| Formula | System | Functional | Remark | log10 of the elementary-step rate per free surface site in s⁻¹ from the gas at p = 1 Torr and T = 25 °C | log10 of the elementary-step rate per free surface site in s⁻¹ from the gas at p = 1 Torr and T = 250 °C | log10 of the elementary-step rate per free surface site in s⁻¹ from the gas at p = 1 Torr and T = 600 °C | log₁₀[k(25 °C)/s⁻¹] for reaction from the adsorbed complex | log₁₀[k(250 °C)/s⁻¹] for reaction from the adsorbed complex |
|---|---|---|---|---|---|---|---|---|
| Si(111), with one H on each top Si atom | etch step (*Si)Si(OH)3 + HF(g) → *SiH + SiF(OH)3(g) (HF breaking the last Si-Si back bond), 1.15 nm² cell | transition-state theory on RPBE//r²SCAN+rVV10 | r2SCAN+rVV10 missed its lab check on barriers | -20.4 | -10.8 | -5.7 | -14.0 | -2.9 |